Computed values

PBEsol ΔSCF on r²SCAN geometries run on wurtzite BeO in P63mc, Li on Be's site next to interstitial H, charge 0, atom: Be with 4 O at 1.62 to 1.72 Å and 1 Li at 2.16 Å, 2.2 Å from the defect (remark: such values missed their lab check, which had only other elements) finished: core-level Be 1s binding-energy shift (relative to the perfect crystal) = -0.11 eV